DFT results

Task: estimate the DFT-PBEsol result for a Ga substitutional on Si in NiSiAs [F4̄3m] (substitution level 1/8).
Answer: substitution energy -0.33 eV